A Zn atom (bonded to 4 O; 2.90 Å from the defect) at interstitial H (charge +1; as a hydroxyl; nearest metals Zn at 2.4 Å, Zn at 2.4 Å, Zn at 2.5 Å, Zn at 2.6 Å and Zn at 2.8 Å) in amorphous Ga-Zn oxide (Ga:Zn = 1:5) was studied in r2SCAN (remark: not checked against measurements; a learned potential made the glass; includes a lasting rearrangement of the glass; without the cell's charged background, about 0.2 eV higher per unit of positive charge; with the core hole its sign may differ), where its Zn 1s binding energy shift without final-state effects, relative to the Zn average in the defect-free film equals -0.12 eV and its Zn 1s binding energy shift in the initial-state approximation, relative to the same atom without the defect equals -0.02 eV.

Within r2SCAN, a Zn atom (bonded to 4 O; 3.87 Å from the defect) at an O vacancy (charge +2; the missing O was bonded to 1 In and 3 Zn; nearest metals Zn at 2.2 Å, In at 2.3 Å, Zn at 2.3 Å, Zn at 2.5 Å and Zn at 3.3 Å) in amorphous In-Zn oxide (In:Zn = 1:5) (remark: not checked against measurements; a learned potential made the glass; without the cell's charged background, about 0.2 eV higher per unit of positive charge; with the core hole its sign may differ) is found to have a Zn 1s binding energy shift without final-state effects, relative to the Zn average in the defect-free film of 0.03 eV and a Zn 1s binding energy shift in the initial-state approximation, relative to the same atom without the defect of 0.12 eV.